Calculated properties

Crystal	Symmetry	System	Functional	Volume [Å³ per atom]
TiPt4Al	Cmmm	+1% biaxial strain in the (001) plane	PBEsol	14.9
CoBr3	#12	-	r2SCAN+rVV10	24.1